Calculated properties

[PBEsol] niobium monocarbide [P-6m2] (remark: without LO-TO splitting): top optical phonon = 518 cm-1; vs observed: NbC (Fm-3m): zone-centre TO phonon = 17 THz (zone-centre optical mode, TO and LO not distinguished)